We ran r2SCAN on InP (F-43m) (under (001)[100] shear, all other stress components relaxed) (remark: not checked against measurements; the crystal gives way abruptly) and found that its shear strain (engineering) at peak stress is 29.8 %.